Q: What does r²SCAN molecular dynamics give for one impact of a neutral 15 eV Ar atom on monolayer of MoS2 (incident along the normal, on a line that passes 1.44 Å from S at the top and 1.89 Å from S at the top, slab at 0 K, depths below the host's highest atom, negative above it) (remark: one trajectory, not a mean)?
A: The projectile dNN (t = 1.3 fs) is 3.73 Å, the projectile dNN (t = 8.9 fs) is 3.14 Å, the projectile dNN (t = 16.6 fs) is 2.59 Å, the projectile dNN (t = 24.8 fs) is 2.15 Å, the projectile dNN (t = 32.7 fs) is 2.01 Å and the projectile dNN (t = 38 fs) is 2.09 Å.

Q: What does DFT-HSE06 give for ZrO2:C (Pca2₁, C on 3.12% of cation sites) (stress-free, Zr31CO64 SQS supercell, one configuration) (remark: not checked against measurements)?
A: The average high-frequency dielectric constant ε∞ is 4.61.

Q: What does ωB97X-D3(BJ) give for gaseous PtOCl2(CO)?
A: The net dipole moment is 4.76 D.

Q: What does DFT-HSE06 give for the H-C pair (H_i–C_N) in AlN (lowest-energy structure taken separately for each charge) (remark: not checked against measurements)?
A: The ΔE_form at ε_vol = -1.5% (hydrostatic), q = +1, EF at VBM is 111 meV, the ΔE_form at ε_vol = +1.5% (hydrostatic), q = +1, EF at VBM is -110 meV, the formation energy at -2% (001) biaxial strain relative to the unstrained crystal, charge state +1, Fermi level at the valence band maximum is 134 meV, the formation energy at +2% (001) biaxial strain relative to the unstrained crystal, charge state +1, Fermi level at the valence band maximum is -127 meV, the change in defect formation energy at -1% strain under uniaxial stress along [100] for charge state +1, most favorable orientation, Fermi level at the VBM is 0 meV and the change in defect formation energy at +1% strain under uniaxial stress along [100] for charge state +1, most favorable orientation, Fermi level at the VBM is -54 meV.

Q: What does DFT-r2SCAN give for an In atom (neighbours O at 2.07, 2.14, 2.14, 2.18 and 2.22 Å; nearest metal Zn at 3.04 Å) in amorphous In-Ga-Zn oxide (In:Ga:Zn = 1:3:6) (defect-free, quenched sample 3) (remark: not checked against measurements; a learned potential made the glass)?
A: The initial-state In 1s core-level shift (CLS) from the mean In binding energy in the defect-free film is 0.23 eV.

Task: estimate the DFT-HSE06 result for an O vacancy with added 2 F near the interface of amorphous Al2O3 on amorphous InGaZnO4 (2.5 Å into the amorphous InGaZnO4 from interface 2) (remark: one site in one model; shallow levels aren't counted).
Answer: thermodynamically stable charge state for all Fermi levels in the gap of amorphous InGaZnO4 0.00 e

Task: estimate the r²SCAN+rVV10 result for Ga-doped polar orthorhombic ZrO2 (Pca2₁) with Ga on 6.25% of cation sites and charge-compensating vacancies on 1.56% of O sites (zero stress, single Zr30Ga2O63 SQS, single domain, axis 1 ∥ long axis, axis 3 ∥ P (fluorite reference)) (remark: not checked against measurements).
Answer: elastic constant C11 321 GPa, elastic constant C22 379 GPa, elastic constant C33 387 GPa, elastic constant C23 130 GPa, elastic constant C13 101 GPa and elastic constant C12 128 GPa

Task: estimate the DFT-r2SCAN result for the B20 CoSi(001) / 7 atomic planes of Ta-terminated rock-salt TaN(111) / B20 CoSi(001) junction (listed from the bottom up, matched at 5:12:5 surface cells, strained by up to 2.7%, each crystal's close-packed rows turned from the last one's by 7° then 7°) (remark: an idealized interface).
Answer: interfacial separation between TaN and the overlying CoSi 2.38 Å, shortest interfacial N-Si distance, TaN to top CoSi 3.35 Å, shortest interfacial N-Co distance, TaN to top CoSi 3.33 Å, shortest interfacial Ta-Si distance, TaN to top CoSi 2.41 Å and shortest interfacial Ta-Co distance, TaN to top CoSi 2.37 Å

Task: estimate the DFT-r2SCAN result for a Re interstitial (Re_i) in Al6Re [Cmcm] (Al-site Re-Al dumbbell, lowest-energy of those found).
Answer: relaxation volume in a 112-site supercell 9.6 Å³

Task: estimate the r²SCAN+rVV10 result for the etch step *AlF + HF(g) → *AlF-F + H (on 1 O) (HF splitting its H-F bond) on a-Al2O3 (7.2 F/nm²) (at a site with one Al that starts bonded to F at 1.78, O at 1.80, O at 1.88, O at 1.88 and O at 1.88 Å, 1.11 nm² cell) (remark: a surface atom is also pulled from its site; one patch of a glass that a learned potential made; one site of one small amorphous model; the surface is metastable, as it has a lower form).
Answer: change in zero-point energy from the separated reactants to the product 0.09 eV

Q: What does r²SCAN+rVV10 give for the reaction Al-O + H2O → Al-OH + H-O of one molecule with one Al-O bond in glassy HfAl2O5 (at one typical 1.77 Å bond of the attacked AlO4 unit, leaving O shared by 2 Al and 1 Hf, its other bonds at 113° and 142° to this one) (remark: a learned potential made the glass; other bonds change too; rough, as the saddle's unstable mode wasn't resolved; the attacked bond doesn't fully break; a higher saddle may lie on the way)?
A: The zero-point correction to ETS, with the free gas and the empty glass as reference is 0.03 eV.

Q: What does DFT-HSE06 give for Ni on Ga's site in alpha-Ga2O3 [R-3c] (remark: less sure for a partly filled d or f shell; the host's gap may be too narrow; this method missed its lab check)?
A: The E(+/0) - E_VBM is 1.38 eV, the E_CBM - E(+/0) is 3.26 eV, the E(0/-) - E_VBM is 1.76 eV and the E_CBM - E(0/-) is 2.87 eV.

Task: estimate the transition-state theory with Eckart tunneling on PW6B95-D3(BJ)//ωB97X-D3(BJ) result for the ligand-exchange pathway from HfCl4 + Al(C2H5)3 to Hf(C2H5)Cl3 + Al(C2H5)2Cl in the gas phase (remark: not checked against measurements; a lower saddle may exist; overstated, as the saddle lies below the reactants).
Answer: log10 k at 100 °C (high-pressure limit, k in cm³ molecule⁻¹ s⁻¹) -12.8, log10 k at 200 °C (high-pressure limit, k in cm³ molecule⁻¹ s⁻¹) -13.4, log10 k at 300 °C (high-pressure limit, k in cm³ molecule⁻¹ s⁻¹) -13.7 and log10 k at 400 °C (high-pressure limit, k in cm³ molecule⁻¹ s⁻¹) -13.8

Q: What does HSE06 + transition-state theory with r²SCAN prefactors give for interstitial H in amorphous In-Ga-Zn oxide (In:Ga:Zn = 2:1:2) (mean over samples) (remark: a learned potential made the glass; the activation energy is too high, to judge by measurements)?
A: The log₁₀(D / cm² s⁻¹) in charge state +1 at 100 °C is -18.4, the log₁₀(D / cm² s⁻¹) in charge state +1 at 200 °C is -14.8, the log₁₀(D / cm² s⁻¹) in charge state +1 at 300 °C is -12.5 and the log₁₀(D / cm² s⁻¹) in charge state +1 at 400 °C is -10.8.

Task: estimate the B2GP-PLYP-D3(BJ)//ωB97X-D3(BJ) result for the gas-phase dissociative ionization e⁻ + RhH(CO) → RhH⁺ + CO + 2 e⁻ (remark: not checked against measurements).
Answer: Eth (thermochemical, 0 K) 10.79 eV

Task: estimate the scalar-relativistic r²SCAN result for a free neutral Al atom (lowest spin-unrestricted state found).
Answer: net number of unpaired spins 1 and highest occupied orbital energy -3.33 eV